Computed values

compound; system; method; remark; ⁶⁷Zn NQCC (C_Q) [MHz]; quadrupolar asymmetry parameter ηQ
a-InGaZnO4; "Zn atom (neighbours O at 1.87, 1.89 and 1.91 Å; nearest metal Ga at 2.98 Å; 2.7 Å from the defect) at an O vacancy (charge +2; the missing O was bonded to 1 In, 2 Ga and 1 Zn; nearest metals Ga at 2.2 Å, Ga at 2.2 Å, In at 2.3 Å, Zn at 2.7 Å and In at 3.3 Å)"; LAK on r²SCAN geometries; "such values missed their lab check; a learned potential made the glass"; 53.3; 0.24